Computed values

When the reaction O-H* + Ru(tmm)(CO)3 → O-Ru(CO)3(tmm·H)* (Ru(tmm)(CO)3 = tricarbonyl(trimethylenemethane)ruthenium) at a full inhibitor layer of (tert-butyl)(dimethylamino)dimethylsilane (bound by SiMe2(tBu)(NMe2) + H* → SiC6H15* + C2H7N; 2.1 per nm²) on amorphous SiO2 with 4.1 OH per 100 Å² of surface (10 Pa gas pressure, 1.45 nm² cell) is calculated with transition-state theory on HSE06-D3(BJ)//r2SCAN+rVV10 (remark: not checked against measurements; from a constrained structure, not a true saddle; one patch of a glass that a learned potential made; the slab has a lower form; with estimated vibrations), the Arrhenius activation energy at 250 °C, relative to the adsorbed state is 1.84 eV, the log10 of the rate constant from the adsorbed state in s⁻¹ at 250 °C is -5.8, the log k_b (base 10, backward reaction, s⁻¹) at 250 °C is 5.7 and the log10(r_fwd / s⁻¹) per site at 250 °C, reverse reaction neglected is -13.6.
We ran LAK on r2SCAN geometries on the monoclinic β polymorph of Ga2O3 (C2/m) with Ga-site Ge doping (site fraction 8.33%, dopant density 3.2×10²¹/cm³) (dopants: neutral and periodic, site neighbors: 4 O, lattice: undoped r2SCAN, site symmetry: m, SOC: off) (remark: the same calculation in HSE06 missed its lab check; another form is close in energy, and other methods may prefer it) and found that its theoretical doped-minus-undoped band gap difference using the host-like band edges is -0.284 eV.
We ran transition-state theory on rev-vdW-DF2//r2SCAN+rVV10 on the reaction MoCl5 → MoCl4* + Cl* at a full inhibitor layer of butylphosphonic acid (bound by BuPO3H2 + OH* → PC4H10O3* + H2O; 4.7 per nm²) on amorphous Ta2O5 with 4.7 OH per 100 Å² of surface (10 Pa gas pressure, 1.27 nm² cell) (remark: not checked against measurements; from a constrained structure, not a true saddle; one patch of a glass that a learned potential made; the slab has a lower form; with estimated vibrations) and found that its log10 of the rate constant from the adsorbed state in s⁻¹ at 400 °C is -29.3.
When the vacancy-mediated Si self-diffusion jump in tungsten silicide (WSi2) [I4/mmm, tetragonal] (migration path of 2.63 Å, initial-to-final site vector (-0.5, -0.5, -0.17) in crystal coordinates) is calculated with RPBE + a wind-force scattering model (remark: the same calculation in r2SCAN missed its lab check; the scattering model may not suit this case; the calculated sign isn't robust; its sign is often wrong in transition metals), the electron-wind coefficient K = Z*_wind ρ for current along the jump (negative for a push along the electron flow) is -2 μΩ·cm.
When the complex of substitutional Ti_Al with off-centre F_Al in aluminium (Al) [Fm-3m, cubic] (108-site supercell, pair separation 3.61 Å, lattice-site separation 4.88 Å, 2 common host neighbors, F coordinated by 3 Al) is calculated with r2SCAN, the change in total relaxation volume on association of the two defects is -0.2 Å3, the greatest distance moved by a host atom is 0.15 Å, the net Bader charge of titanium is 0.91 e, the shortest titanium-aluminum distance is 2.79 Å, the off-center displacement of Ti is 0.02 Å and the net Bader charge of fluorine is -1.05 e.
We ran rev-vdW-DF2 on SiClCH3 adsorbed on the Mo(110) surface (remark: this method missed its lab check; some starts fell apart, so it may be short-lived) and found that its formation energy relative to CH4(g), SiH4(g), HCl(g) and H2(g) is -1.84 eV.
We ran r2SCAN on an O atom (bonded to 2 In and 2 Zn; 3.34 Å from the defect) at an O vacancy holding one H (charge -1; as H on metal; the missing O was bonded to 2 In and 2 Ga; nearest metals In at 1.5 Å, Zn at 1.7 Å, In at 2.3 Å, Ga at 2.8 Å and Ga at 3.7 Å) in amorphous 4:2:3 indium-gallium-zinc oxide (remark: such values missed their lab check; a learned potential made the glass; metals trap two of the electrons, and in HSE06 such forms are almost never as stable as charge +1) and found that its ¹⁷O C_Q is -1.66 MHz and its quadrupole asymmetry parameter η is 0.76.
We ran r2SCAN+rVV10//rev-vdW-DF2 on the reaction CHNH2* → CNH2* + H* on Al-terminated θ-CuAl2(001) (remark: the same calculation in rev-vdW-DF2 missed its lab check) and found that its reaction barrier measured from the adsorbed reactant is 1.90 eV.
When the reaction Ru(CH3C(CH)CHC(CH2)CH3)(EtCp)* → Ru(EtCp)* + CH3C(CH)CHC(CH2)CH3* on Ru(0001) is calculated with harmonic transition-state theory on RPBE//rev-vdW-DF2 (remark: the barrier may be far too high, as the path may not begin at the reactant's lowest pose), the log₁₀ of the forward rate constant k_f (s⁻¹) at 200 °C is 9.8, the log₁₀ of the forward rate constant k_f (s⁻¹) at 300 °C is 10.3, the log₁₀ of the forward rate constant k_f (s⁻¹) at 400 °C is 10.7 and the log10 of the reverse rate constant in s⁻¹ at 300 °C, per site at unit coverages is 5.6.
We ran HSE06 on r2SCAN geometries on an O atom (bonded to 2 In and 1 Ga; 3.69 Å from the defect) at interstitial H (charge -1; as a hydroxyl; nearest metals Zn at 2.4 Å, Ga at 2.4 Å, Ga at 2.8 Å, Ga at 3.4 Å and Ga at 3.6 Å) in a-InGaZnO4 (cooling rate 270 K/ps) (remark: such values missed their lab check; a learned potential made the glass; metals trap two of the electrons, and in HSE06 such forms are almost never as stable as charge +1; includes a lasting rearrangement of the glass; the sign means little, as η is near 1) and found that its ¹⁷O C_Q is -4.79 MHz.
When wurtzite AlN with Ca on 25% of the cation sites and Ta on 12.5% of the cation sites (stress-free, one quasi-random Al30Ca12Ta6N48 cell) is calculated with LDA, the κ_⊥ (static, perpendicular to c, fixed strain) is 11.41 and the static relative permittivity ε_r along c at constant strain is 14.81.
We ran ωB97M-V//ωB97X-D3(BJ) on the reaction PH2(CF3)(g) + e⁻ → PH2(g) + CF3⁺(g) + 2e⁻ (remark: not checked against measurements) and found that its E_th (thermochemical, 0 K) is 12.07 eV.